MnSe (11-20) surface (space group P6_3/mmc, No. 194), 3.8 Å film by PBEsol+DMFT (remark: not the ground state) -> largest lasting moment of a d shell in the paramagnet 4.177 μB, largest instantaneous moment of a d shell 4.252 μB
Mn2Pd4MgBi (space group C2/m) by PBEsol+DMFT -> largest lasting moment of a d shell in the paramagnet 3.921 μB, largest instantaneous moment of a d shell 3.997 μB
TaTi (001) surface (space group P4/nmm, No. 129), 6.4 Å film by PBEsol+DMFT -> largest lasting moment of a d shell in the paramagnet 0.188 μB, largest instantaneous moment of a d shell 1.674 μB, mass enhancement of the quasiparticles 1.138
Ru2B3 (space group P63/mmc) by PBEsol+DMFT -> largest lasting moment of a d shell in the paramagnet 0.064 μB, largest instantaneous moment of a d shell 1.513 μB